Calculated properties

When S bound to a monovacancy in platinum (space group Fm$\bar{3}$m, no. 225) (S coordinated by 8 Pt, vacancy formation energy included, S referenced to gas-phase S$_2$) is calculated with RPBE on rescaled r2SCAN geometries (remark: not checked against measurements; run without spin, though r2SCAN would give the crystal moments), the E$_{sol}$ (no ZPE) is 0.69 eV and the solution energy including r2SCAN zero-point energy is 0.72 eV.
We ran PBEsol on HSE06 geometries on the Ti-N pair (TiIn–NO) in c-diindium trioxide (charge +3, spin 1/2, on the In site with 6 O at a mean 2.19 Å, about C1 symmetry, nucleus: In with 5 O at 2.10 to 2.16 Å, 3.53 Å from the atom with the most spin) and found that its indium-115 quadrupole coupling constant eQV_zz/h is 227 MHz and its Voronoi spin population of the atom is 0.005 electrons.
When zinc blende Al0.75Sc0.25N with C on 2.08% of the anion sites and O on 2.08% of the anion sites (fully relaxed, single Al$_{36}$Sc$_{12}$CN$_{46}$O SQS) is calculated with r2SCAN+rVV10, the Bader charge of Al (average) is 2.48 e, the Bader charge of Sc (average) is 1.87 e, the Bader charge of N (average) is -2.33 e, the Bader charge of O (average) is -1.64 e and the Bader charge of C (average) is -3.04 e.
When MoOCl$_3$(ads) → MoCl$_3$(ads) + O(ads) on Mo(110) at a C$_2$H$_5$ precoverage of 3.6 nm⁻² (slab area 1.12 × 10⁻¹⁴ cm² per cell) is calculated with harmonic transition-state theory on RPBE//rev-vdW-DF2 (remark: it may split as it lands; the layer rearranges into a higher form than its reference, and a lower one may exist; only an estimate, as no saddle converged; may be too fast, as any rise to the separated fragments isn't counted), the lg(k$_{fwd}$/s⁻¹) at 200 °C is 8.0, the lg(k$_{fwd}$/s⁻¹) at 300 °C is 8.8 and the lg(k$_{fwd}$/s⁻¹) at 400 °C is 9.3.
When an O atom (bonded to 2 In and 2 Ga; 2.51 Å from the defect) at an O vacancy holding one H (charge +1; as H on metal; the missing O was bonded to 2 In and 2 Ga; nearest metals In at 1.9 Å, Ga at 2.0 Å, In at 2.1 Å, Ga at 2.9 Å and Ga at 3.6 Å) in amorphous InGaO_x (In/Ga = 2/1) is calculated with r²SCAN (remark: such values missed their lab check; a learned potential made the glass; includes a lasting rearrangement of the glass), the oxygen-17 quadrupolar coupling C_Q is 1.06 MHz and the η (EFG) is 0.73.
When the aqueous cleavage of the W-N bond of WO2(OH)-NHWO2OH (a cluster model of the oxidised surface of a nitride of W) by HF2⁻ (3 further explicit waters, etchant at 1 mol/L, a path on which the metal first binds the new group) is calculated with ωB97M-V/SMD//B3LYP-D4 (remark: this method missed its lab check; the change with temperature is unreliable; the metal has fewer neighbors than in many solids, so may react far more easily than its film; the metal may hold too few waters; ωB97M-V's barriers on metals are below measured ones; forms with a further bridge, which can be much lower, were left out), the overall free-energy barrier ΔG‡ (80 °C, largest climb from the reactants or any earlier minimum) is 32.3 kJ mol⁻¹ and the log10 of the Eyring rate constant per bond (s⁻¹) at 80 °C and 1 M etchant is 8.1.
We ran harmonic transition-state theory on rev-vdW-DF2 on the reaction Ru(C2H5)Cp(CO)2* + O* → Ru(C2H5)(CO)2* + cyclo[CH(O)CHCHCHCH]* on Ru(0001) precovered with 7.5 O per nm² (slab area 1.59 × 10⁻¹⁴ cm² per cell) (remark: this method missed its lab check on clean surfaces' barriers; an adsorbed state may be short-lived; the barrier may be far too high, as the path may not begin at the reactant's lowest pose; the barrier may be too low, as DFT didn't follow the whole path; DFT didn't follow the whole path; may be too fast, as any rise to the separated fragments isn't counted) and found that its log10 of the forward rate constant in s⁻¹ at 200 °C, per site at unit coverages is -17.4, its log10 of the forward rate constant in s⁻¹ at 300 °C, per site at unit coverages is -11.9 and its log10 of the forward rate constant in s⁻¹ at 400 °C, per site at unit coverages is -7.9.
When the 13 O atoms (those within 4 Å of the defect) at an O vacancy (charge 0; the missing O was bonded to 2 Ga and 2 Zn; nearest metals Ga at 1.3 Å, Zn at 1.8 Å, Zn at 2.0 Å, Ga at 2.4 Å and Ga at 3.2 Å) in amorphous In-Ga-Zn oxide (In:Ga:Zn = 1:2:1) is calculated with r²SCAN (remark: not checked against measurements; a learned potential made the glass; includes a lasting rearrangement of the glass), the mean O 1s ΔBE (initial state, same atoms, defective minus defect-free) is 0.03 eV.
We ran HSE06 on the Au interstitial (Au$_{i}$) in 2H-molybdenum(IV) selenide (remark: a lower state may be missing; spin-orbit coupling matters here, and is left out; less sure for a partly filled d or f shell; this method missed its lab check) and found that its (-1/+1) defect level above the top of the valence band is 1.16 eV and its (-1/+1) defect level below the bottom of the conduction band is 0.25 eV.
We ran PBE0-D3(BJ)//ωB97X-D3(BJ) on the gas-phase abstraction Ti(CH3)Cl3 + OH → Ti(CH2)Cl3 + H2O (remark: the same calculation in ωB97M-V missed its lab check on transition metals' reaction enthalpies) and found that its heat of reaction ΔH at 298 K is -75.1 kJ mol⁻¹.
We ran harmonic transition-state theory on RPBE//rev-vdW-DF2 on the reaction TiCp2* → Ti(cyclo[CCHCHCHCH])(Cp)* + H* on Si/Ti-terminated C54-TiSi2(131) (axes a < b < c) (remark: an adsorbate's ring lies on the surface, and has nearly left its metal) and found that its lg(k$_{fwd}$/s⁻¹) at 200 °C is 4.1, its lg(k$_{fwd}$/s⁻¹) at 300 °C is 5.6, its lg(k$_{fwd}$/s⁻¹) at 400 °C is 6.7 and its log10 of the reverse rate constant in s⁻¹ at 300 °C, per site at unit coverages is 4.9.
When K in solid solution in OsAl (space group Pm$\bar{3}$m, no. 221) (chemical-potential range limited by precipitation of the pure elements or by vacancies forming spontaneously, without other compounds as competing phases) is calculated with RPBE on r2SCAN geometries (remark: the same calculation in r2SCAN missed its lab check), the activation energy for Al-vacancy-mediated diffusion at equilibrium under Os-rich conditions, referenced to the most stable site is 6.31 eV and the activation energy for Al-vacancy-mediated diffusion at equilibrium under Al-rich conditions, referenced to the most stable site is 8.48 eV.